First-principles data

* gaseous FeBr(CO)4⁻, singlet, anion of: bromotetracarbonyliron: ωB97X-D3(BJ) net Hirshfeld charge on the Fe atom -0.14 e, net Hirshfeld charge on the Br atom -0.35 e, minimum Hirshfeld charge on a single CO ligand -0.13 e, highest Hirshfeld charge on any carbonyl ligand -0.11 e